DFT results

We ran rev-vdW-DF2 on outward migration of boron at Rh(110) (1.6 × 10¹⁴ B atoms/cm², migration from the most favorable site 2.15–4.3 Å deep to the most favorable one no deeper than 2.15 Å) (remark: not checked against measurements) and found that its overall barrier (without zero-point energy) is 1.82 eV, its zero-point correction to the barrier is -0.04 eV and its rate prefactor (300 °C) is 1e+13 s⁻¹. We ran a collision-limit estimate on ωB97M-V//PBE0-D3(BJ) on the gas-phase reaction AlMeCl2(OH2) → AlMeCl2 + H2O (remark: not checked against measurements) and found that its log10 of an upper bound on the high-pressure rate constant in s⁻¹ (200 °C) is 6.8, its log10 of an upper bound on the high-pressure rate constant in s⁻¹ (300 °C) is 8.6 and its log10 of an upper bound on the high-pressure rate constant in s⁻¹ (400 °C) is 9.9.